Simulation summary

Compound & Symmetry & Case & Theory & Remark & Result \\
\hline
monoclinic hafnium oxide & - & cobalt-for-hafnium substitution & DD-RSH-CAM & - & distance from the Co atom to its nearest neighbour, O (charge -2) 2.05 Å; displacement of the Co atom from the lattice site (charge -2) 0.08 Å \\
rhombohedral indium gallium zinc oxide (ZnInGaO$_{4}$) & No. 160 & cobalt-for-gallium substitution & DD-RSH-CAM & this charge state isn't settled & distance from the Co atom to its nearest neighbour, O (charge +4) 1.81 Å; displacement of the Co atom from the lattice site (charge +4) 0.26 Å; distance from the Co atom to its nearest neighbour, O (charge +1) 1.82 Å; displacement of the Co atom from the lattice site (charge +1) 0.27 Å; distance from the Co atom to its nearest neighbour, O (charge 0) 1.85 Å; displacement of the Co atom from the lattice site (charge 0) 0.05 Å \\
rutile TiO2 & P42/mnm & interstitial Co & HSE & - & distance from the Co atom to its nearest neighbour, O (charge +4) 1.77 Å; distance from the Co atom to its nearest neighbour, O (charge +3) 1.83 Å; distance from the Co atom to its nearest neighbour, O (charge +2) 1.89 Å; distance from the Co atom to its nearest neighbour, O (charge +1) 1.94 Å \\
periclase (magnesium oxide) & - & cobalt-for-magnesium substitution & HSE & - & distance from the Co atom to its nearest neighbour, O (charge -1) 2.21 Å; displacement of the Co atom from the lattice site (charge -1) 0.00 Å \\
cuprite cuprous oxide & - & cobalt-for-copper substitution & r²SCAN & - & distance from the Co atom to its nearest neighbour, O (charge +1) 1.84 Å; displacement of the Co atom from the lattice site (charge +1) 0.00 Å; distance from the Co atom to its nearest neighbour, O (charge 0) 1.84 Å; displacement of the Co atom from the lattice site (charge 0) 0.00 Å \\
alpha-Al2O3 & R-3c & interstitial Co & r²SCAN & this charge state isn't settled & distance from the Co atom to its nearest neighbour, O (charge +3) 1.88 Å; distance from the Co atom to its nearest neighbour, O (charge +2) 1.91 Å; distance from the Co atom to its nearest neighbour, O (charge -1) 1.83 Å; distance from the Co atom to its nearest neighbour, O (charge -3) 1.96 Å \\
monoclinic zirconia & No. 14 & cobalt-for-zirconium substitution & DD-RSH-CAM & - & distance from the Co atom to its nearest neighbour, O (charge +3) 1.77 Å; displacement of the Co atom from the lattice site (charge +3) 0.64 Å; distance from the Co atom to its nearest neighbour, O (charge +2) 1.82 Å; displacement of the Co atom from the lattice site (charge +2) 0.44 Å; distance from the Co atom to its nearest neighbour, O (charge 0) 1.85 Å; displacement of the Co atom from the lattice site (charge 0) 0.36 Å \\
magnesium aluminate spinel & No. 227 & cobalt-for-magnesium substitution & DD-RSH-CAM & - & distance from the Co atom to its nearest neighbour, O (charge -1) 1.98 Å; displacement of the Co atom from the lattice site (charge -1) 0.10 Å \\
tetragonal tin monoxide & - & cobalt-for-tin substitution & r2SCAN+rVV10 & - & distance from the Co atom to its nearest neighbour, O (charge 0) 1.98 Å; displacement of the Co atom from the lattice site (charge 0) 0.57 Å \\
wurtzite beryllium oxide & - & cobalt interstitial defect & r²SCAN & - & distance from the Co atom to its nearest neighbour, O (charge +3) 1.85 Å; distance from the Co atom to its nearest neighbour, O (charge +1) 1.92 Å; distance from the Co atom to its nearest neighbour, O (charge 0) 1.82 Å; distance from the Co atom to its nearest neighbour, Be (charge -1) 1.77 Å; distance from the Co atom to its nearest neighbour, Be (charge -2) 1.82 Å; distance from the Co atom to its nearest neighbour, Be (charge -3) 1.85 Å \\
monoclinic gallium oxide & - & cobalt interstitial defect & DD-RSH-CAM & - & distance from the Co atom to its nearest neighbour, O (charge +5) 1.92 Å; distance from the Co atom to its nearest neighbour, O (charge +3) 1.82 Å; distance from the Co atom to its nearest neighbour, O (charge +2) 1.86 Å; distance from the Co atom to its nearest neighbour, O (charge +1) 1.84 Å \\